Computed values

We ran BEEF-vdW on the (110) surface plane of Ti2TaZn (P4/mmm) (4.5 Å slab) (remark: doubtful: it includes the strain energy of another functional's geometry) and found that its surface energy is 1.94 J/m².